Computed values

| crystal | symmetry | system | method | result | experimental value |
|---|---|---|---|---|---|
| CrFeNi<sub>2</sub> | P-1, no. 2 | - | r2SCAN | density 8.08 g/cm^3; E<sub>hull</sub> (compound itself excluded from the hull) 65 meV atom⁻¹; atomisation energy per atom 4.39 eV per atom; density of states at the Fermi level 0.64 per eV per atom | - |
| As<sub>3</sub>Fe<sub>4</sub>La<sub>8</sub>N<sub>12</sub>SiTi<sub>4</sub> | P4mm, no. 99 | - | r2SCAN | density 6.31 g/cm^3; E<sub>hull</sub> (compound itself excluded from the hull) 49 meV atom⁻¹; atomisation energy per atom 5.81 eV per atom; density of states at the Fermi level 0.06 per eV per atom | - |
| Sr2ZnO2(SeO4) | Pca21 | - | r²SCAN+rVV10 | ΔH<sub>f</sub> -2.07 eV per atom | - |
| (01-13) C<sub>4</sub>Re<sub>2</sub>ScW<sub>2</sub> surface | P3m1, no. 156 | - | r2SCAN | surface energy per unit area 2.70 J/m2 | - |
| In<sub>3</sub>ScSe<sub>6</sub> | R3m, no. 160 | ISPIN = 1 | r²SCAN+rVV10 | ΔH<sub>f</sub> -0.97 eV per atom | - |
| NbO<sub>6</sub>ScTi | P-42<sub>1</sub>m, no. 113 | ISPIN = 1 | r2SCAN | V/N 11.4 Å³/atom | - |
| Na4Li7Cu3SnTe9 | C2221 | - | HSEsol | density 4.50 g/cm^3; E<sub>hull</sub> (compound itself excluded from the hull) 60 meV atom⁻¹ | - |
| BaSnRuO5 | R3m | - | HSE06 | V/N 12.7 Å³/atom | - |
| beta-Mn-type CMo<sub>3</sub>Re<sub>2</sub> | - | - | r2SCAN | incompressibility 327 GPa | - |
| O<sub>4</sub>Ru<sub>3</sub> | P2/m, no. 10 | - | r2SCAN | ΔH<sub>f</sub> -0.95 eV per atom | - |
| aluminium phosphate (AlPO<sub>4</sub>) | Cmmm, no. 65 | - | r2SCAN | density 4.20 g/cm^3; E<sub>hull</sub> (compound itself excluded from the hull) 315 meV atom⁻¹; atomisation energy per atom 5.60 eV per atom | AlPO4 (phase not stated): density = 2.59 g/cm³ (298 K, hexagonal) |
| Ti3Rh2 | P4/mmm | - | r2SCAN | density 7.67 g/cm^3; E<sub>hull</sub> (compound itself excluded from the hull) 70 meV atom⁻¹; atomisation energy per atom 5.64 eV per atom; density of states at the Fermi level 0.92 per eV per atom | - |